DFT results

A vanadium dopant on a Ti site in anti-CdI2-type dititanium oxide (25% V substitution) was studied in PBE+U, where its density of states within about 0.4 eV of the Fermi energy equals 0.588 states/eV per atom.

Pd₅InP (palladium indium phosphide) [P4/mmm, tetragonal] was studied in PBE, where its density of states within about 0.4 eV of the Fermi energy equals 0.229 states/eV per atom.

Within optB88-vdW, the Ir-Co-Cu-Al compound IrCoCu₂Al₄ [Cmm2, orthorhombic] is found to have a density of states within about 0.4 eV of the Fermi energy of 0.103 states/eV per atom.

Within PBEsol, a Zn dopant on a Mn site in Mn-Al compound Mn₂Al₅ [P4/mbm, tetragonal] (12.5% Zn substitution) is found to have a density of states within about 0.4 eV of the Fermi energy of 0.502 states/eV per atom, a spin polarization near the Fermi level of -14.18 %, a total magnetization of the cell of 12.18 μ_B and a maximum atom-resolved spin moment of 2.018 μ_B.